DFT results

compound & space group & method & remark & highest Γ-point phonon frequency [cm⁻¹] \\
\hline
Rb$_4$Au$_2$O & C2/m & PBEsol & without LO-TO splitting & 260 \\
Hf$_5$MoRu$_4$ & P4/mmm & PBEsol & without LO-TO splitting & 220 \\
Cs2IrCl4Br2 & I4/mmm & MACE-MPA-0 (machine-learned potential) & without LO-TO splitting & 288 \\
Zr$_2$Ti$_3$Ge$_4$ & P2$_1$/c & PBEsol & without LO-TO splitting & 321 \\
Ag$_8$Sn & I4/mmm & PET-OMat-S (machine-learned potential) & without LO-TO splitting & 134 \\
TaNb$_3$C$_2$ & Pmn2$_1$ & PET-MAD-S 1.6 (machine-learned potential) & without LO-TO splitting & 623 \\
VRh$_2$Ga & I4/mmm & MACE-MPA-0 (machine-learned potential) & without LO-TO splitting & 190 \\
Sc$_3$IrGa$_5$ & P$\bar{6}$2m & PBEsol & without LO-TO splitting & 248 \\
Ag$_4$CuZn$_5$ & P4/mmm & PBEsol & without LO-TO splitting & 188 \\
Mn3Al2B2 & Cmmm & r²SCAN & doubtful; without LO-TO splitting & 792 \\
BaAg2SnS2Se2 & C2 & PET-OMat-S+D3(BJ) (machine-learned potential) & without LO-TO splitting & 328 \\
SrCaAg & I4mm & optPBE-vdW & without LO-TO splitting & 151 \\
LaIrAuGa$_2$ & P4/nmm & PBEsol & without LO-TO splitting & 233 \\
NiCu$_8$ & I4/mmm & PET-OMat-S (machine-learned potential) & without LO-TO splitting & 230 \\
Fe$_5$Pt & R$\bar{3}$m & EAM (force field) & not the ground state; without LO-TO splitting & 288 \\
Fe$_6$Co & R$\bar{3}$ & EAM (force field) & without LO-TO splitting & 293 \\